First-principles data

Crystal & Space group & System & Method & Result \\
\hline
Al2La2Te & #166 & - & PET-MAD-S 1.6 (machine-learned potential) & lowest Γ-point phonon frequency excluding acoustic modes (imaginary reported as negative) 82.48 cm^-1 \\
AuCoTe2 & #194 & - & PET-MAD-S 1.6 (machine-learned potential) & lowest Γ-point phonon frequency excluding acoustic modes (imaginary reported as negative) 14.72 cm^-1 \\
Pt3S3SeTe2 & #156 & +2.4% (0001) biaxial strain & r2SCAN+D3(BJ) & lowest Γ-point phonon frequency excluding acoustic modes (imaginary reported as negative) 33.69 cm^-1 \\
Br2CdClRb & #11 & - & r2SCAN+D3(BJ)-ATM & lowest Γ-point phonon frequency excluding acoustic modes (imaginary reported as negative) 40.02 cm^-1; average ε∞ 3.084; static refractive index n(0) averaged over directions 1.756 \\